First-principles data

| compound | space group | system | functional | result |
|---|---|---|---|---|
| SnSe2 | R-3m | carriers: electrons | PBEsol, with HSE06's band energies | μ_n from full matrix elements, maximum over axes 150 cm²/Vs; in-plane electron mobility (ab plane) 150 cm²/Vs; product of the electron mobility and the 3/2 power of the relative DOS effective mass 87 cm²/Vs; electron momentum relaxation time 26 fs; magnitude of the Seebeck coefficient at an electron concentration of 10¹⁸ cm⁻³ in that model 420 μV/K; electron density-of-states effective mass (HSE06) 0.74 m0 |
| tetragonal CdIn2SiP4 | I-42m | carriers: electrons | PBEsol, with HSE06's band energies | μ_n from full matrix elements, maximum over axes 1700 cm²/Vs; basal-plane electron mobility (tetragonal, trigonal or hexagonal crystal) 1700 cm²/Vs; mobility of electrons along the unique axis c of a uniaxial crystal 1400 cm²/Vs; product of the electron mobility and the 3/2 power of the relative DOS effective mass 94 cm²/Vs; electron momentum relaxation time 150 fs; magnitude of the Seebeck coefficient at an electron concentration of 10¹⁸ cm⁻³ in that model 210 μV/K |